crystal & system & theory & remark & result \\
\hline
amorphous In-Ga oxide (In:Ga = 1:1) & O atom (bonded to 2 In and 1 Ga; 3.41 Å from the defect) at an O vacancy holding one H (charge +1; as H on metal; the missing O was bonded to 3 In and 1 Ga; nearest metals In at 2.0 Å, In at 2.1 Å, Ga at 2.4 Å, In at 2.6 Å and In at 3.8 Å) & r²SCAN & such values missed their lab check; a learned potential made the glass & quadrupole coupling C_Q of ¹⁷O 5.05 MHz; field-gradient asymmetry η 0.05 \\
amorphous InGaO_x (In/Ga = 1/2) & O atom (bonded to 1 In and 3 Ga; 3.75 Å from the defect) at an O vacancy holding two H (charge +2; as one H on metal and a hydroxyl; the missing O was bonded to 1 In and 2 Ga; nearest metals Ga at 1.9 Å, In at 2.2 Å, Ga at 2.5 Å, Ga at 2.8 Å and Ga at 3.6 Å) & LAK on r2SCAN geometries & such values missed their lab check; a learned potential made the glass & quadrupole coupling C_Q of ¹⁷O 1.42 MHz \\
amorphous In-Ga-Zn oxide (In:Ga:Zn = 1:3:6) & O atom (bonded to 1 Ga and 3 Zn; 3.34 Å from the defect) at an O vacancy (charge 0; the missing O was bonded to 4 Zn; nearest metals Zn at 1.6 Å, Zn at 1.8 Å, Zn at 1.8 Å, Zn at 2.9 Å and Zn at 3.1 Å) & r²SCAN & such values missed their lab check; a learned potential made the glass & quadrupole coupling C_Q of ¹⁷O 2.27 MHz; field-gradient asymmetry η 0.56 \\
amorphous In-Ga-Zn oxide (In:Ga:Zn = 2:3:1) & O atom (bonded to 2 In and 1 Ga; 2.91 Å from the defect) at an O vacancy with one H 4.2 Å away (charge -1; as H on metal; the missing O was bonded to 2 In and 2 Ga; the metals nearest to the vacant site are In at 1.6 Å, Zn at 1.8 Å, Ga at 1.9 Å, Ga at 3.1 Å and Ga at 3.6 Å) & LAK on r2SCAN geometries & such values missed their lab check; a learned potential made the glass; it may ionize in a larger cell; metals trap two of the electrons, and in HSE06 such forms are almost never as stable as charge +1 & quadrupole coupling C_Q of ¹⁷O 4.70 MHz \\
amorphous InZnO_x (In/Zn = 5/1) & O atom (bonded to 4 In at 2.11 to 2.25 Å), no defects, quench #7 & r2SCAN with semicore states & such values missed their lab check; a learned potential made the glass & quadrupole coupling C_Q of ¹⁷O 2.07 MHz \\
amorphous oxide with a metal composition of In:Ga:Zn = 1:1:4 & O atom (bonded to 1 In, 2 Ga and 1 Zn; to 1 In and 2 Ga without the defect; 3.04 Å from the defect) at interstitial H (charge -1; as H on metal; nearest metals Zn at 1.6 Å, Ga at 2.2 Å, Ga at 2.6 Å, Ga at 3.0 Å and Zn at 3.1 Å) & LAK on r2SCAN geometries & such values missed their lab check; a learned potential made the glass; usually not the lowest form at this charge; includes a lasting rearrangement of the glass & quadrupole coupling C_Q of ¹⁷O 3.80 MHz \\
amorphous InZnO_x (In/Zn = 1/2) & O atom (bonded to 1 In and 3 Zn; 2.99 Å from the defect) at an O vacancy (charge +2; the missing O was bonded to 2 In and 2 Zn; nearest metals Zn at 2.2 Å, In at 2.5 Å, Zn at 2.6 Å, In at 2.6 Å and Zn at 3.3 Å) & LAK on r2SCAN geometries & such values missed their lab check; a learned potential made the glass & quadrupole coupling C_Q of ¹⁷O 2.81 MHz \\
amorphous InZnO_x (In/Zn = 1/3) & O atom (bonded to 2 In and 2 Zn; 3.48 Å from the defect) at an O vacancy (charge +2; the missing O was bonded to 1 In and 2 Zn; nearest metals Zn at 2.2 Å, In at 2.2 Å, Zn at 2.2 Å, Zn at 2.5 Å and Zn at 2.8 Å) & r²SCAN & such values missed their lab check; a learned potential made the glass & quadrupole coupling C_Q of ¹⁷O 1.71 MHz; field-gradient asymmetry η 0.81 \\
amorphous InGaO_x (In/Ga = 3/1) & O atom (bonded to 3 In and 1 Ga; 2.94 Å from the defect) at an O vacancy (charge 0; the missing O was bonded to 2 In and 1 Ga; nearest metals In at 1.6 Å, Ga at 1.6 Å, In at 2.3 Å, In at 3.2 Å and Ga at 3.5 Å) & LAK on r2SCAN geometries & such values missed their lab check; a learned potential made the glass & quadrupole coupling C_Q of ¹⁷O 2.54 MHz \\
amorphous In-Ga-Zn oxide (In:Ga:Zn = 1:4:1) & O atom (bonded to 1 In and 2 Ga; to 1 In and 3 Ga without the defect; 2.04 Å from the defect) at an O vacancy holding two H (charge +2; as one H on metal and a hydroxyl; the missing O was bonded to 1 In, 1 Ga and 2 Zn; nearest metals Zn at 1.9 Å, Zn at 2.0 Å, Ga at 2.2 Å, In at 2.4 Å and Ga at 3.5 Å) & r²SCAN & such values missed their lab check; a learned potential made the glass; the structure isn't a minimum in HSE06 & quadrupole coupling C_Q of ¹⁷O 5.45 MHz; field-gradient asymmetry η 0.60 \\
amorphous GaZnO_x (Ga/Zn = 5/1) & O atom (bonded to 1 Ga and 2 Zn; 2.79 Å from the defect) at an O vacancy holding one H (charge -1; as H on metal; the missing O was bonded to 3 Ga; nearest metals Ga at 1.6 Å, Ga at 2.1 Å, Ga at 2.2 Å, Zn at 3.2 Å and Ga at 3.6 Å) & r²SCAN & such values missed their lab check; a learned potential made the glass; metals trap two of the electrons & quadrupole coupling C_Q of ¹⁷O 4.91 MHz; field-gradient asymmetry η 0.56 \\
amorphous InZnO_x (In/Zn = 1/5) & O atom (bonded to 4 Zn; 3.84 Å from the defect) at an O vacancy holding one H (charge +1; as H on metal; the missing O was bonded to 2 In and 2 Zn; nearest metals Zn at 2.0 Å, In at 2.2 Å, Zn at 2.3 Å, In at 2.4 Å and In at 2.8 Å) & LAK on r2SCAN geometries & such values missed their lab check; a learned potential made the glass & quadrupole coupling C_Q of ¹⁷O 1.99 MHz \\
amorphous oxide with a metal composition of In:Ga:Zn = 1:2:1 & O atom (bonded to 1 In, 2 Ga and 1 Zn at 1.94 to 2.10 Å) (the lower in coupling of 2 such), no defects, quench #8 & r2SCAN with semicore states & such values missed their lab check; a learned potential made the glass & quadrupole coupling C_Q of ¹⁷O -2.47 MHz \\
amorphous oxide with a metal composition of In:Ga:Zn = 2:1:2 & O atom (bonded to 2 In and 1 Ga; 3.82 Å from the defect) at interstitial H (charge -1; as H on metal; nearest metals Ga at 1.7 Å, In at 1.8 Å, Zn at 3.0 Å, In at 3.0 Å and Zn at 3.1 Å) & LAK on r2SCAN geometries & such values missed their lab check; a learned potential made the glass; usually not the lowest form at this charge; includes a lasting rearrangement of the glass & quadrupole coupling C_Q of ¹⁷O 4.64 MHz \\
amorphous oxide with a metal composition of In:Ga:Zn = 5:1:6 & O atom (bonded to 3 In and 1 Zn at 2.02 to 2.32 Å), no defects, quench #7 & r2SCAN with semicore states & such values missed their lab check; a learned potential made the glass & quadrupole coupling C_Q of ¹⁷O 3.09 MHz \\
amorphous oxide with a metal composition of In:Ga:Zn = 3:2:1 & O atom (bonded to 2 In and 2 Ga; 3.63 Å from the defect) at interstitial H (charge -1; as a hydroxyl; nearest metals Ga at 2.4 Å, Ga at 2.5 Å, Zn at 2.5 Å, In at 2.7 Å and In at 2.7 Å) & HSE06 on r2SCAN geometries & such values missed their lab check; a learned potential made the glass; it may ionize in a larger cell; metals trap two of the electrons, and in HSE06 such forms are almost never as stable as charge +1 & quadrupole coupling C_Q of ¹⁷O -2.48 MHz \\